Compound	Symmetry	Case	Functional	Remark	Result
C4H9Cl2F3O3PSeSb	P21/c	-	rVV10	-	volume 14.0 Å³/atom
KGeO	I4/mmm	at the lattice parameters of RbGeO	PBEsol	-	density of states within about 0.2 eV of the Fermi level 0.227 states/eV per atom
WV3O8	P2/m	+2.4% shear strain between [010] and [001]	PET-OMat-S (machine-learned potential)	doubtful: it relaxed to a cell whose proportions differ from the given one's by over 8%	energy relative to the unstrained cell 1.973 meV/atom; shear stress 2.443 GPa
Cs2CaClI3	Immm	-	HSE06	-	computed band gap 5.05 eV
PdAs2O6 (palladium metaarsenate)	P-31m	+1% (10-10) biaxial strain	LAK	-	density of states within about 0.2 eV of the Fermi level 0.456 states/eV per atom
Sn3SSe3Te2	P3m1	P3m1 configuration, 0% heteroatomic pairs	LDA	-	density of states within about 0.4 eV of the Fermi level 0.292 states/eV per atom
TiW3CN3	P3m1	-	vdW-DF3-opt1	-	computed band gap 0.00 eV
Ba3SrGe2O8	Amm2	+3% shear deformation between [100] and [010]	BEEF-vdW	-	mean electron mass 0.43 m_e
C14H8S6	P21/c	-	PET-OMat-S+D3(BJ) (machine-learned potential)	-	lowest optical phonon at the zone centre (negative if imaginary) 13.11 cm⁻¹
CsBaHgBi	F-43m	-	HSE06	-	computed band gap 0.99 eV
C16H12O2Se9	P-1	at the lattice parameters of C16H12O2S9	rVV10	-	mean distance to the nearest neighbour 1.343 Å; mean distance from the Se site to its 2 nearest neighbours 1.935 Å
C14H18Ag2Cl4N2	C2/m	+3% biaxial strain in the (001) plane, other dimensions held	LDA	-	computed band gap 0.79 eV
Ti2V4MoWC4	Cm	-	MACE-MPA-0 (machine-learned potential)	-	bulk modulus 235 GPa
C7H5IO2	P21	under an applied pressure of 1.5 GPa	r2SCAN+D3(BJ)	-	lowest optical phonon at the zone centre (negative if imaginary) 33.86 cm⁻¹
Mg2AgCl5	Cmcm	-	LDA	-	mean electron mass 0.37 m_e
Sc3CrN4	P2/c	-	HSE06	-	net moment 0.00 μB/atom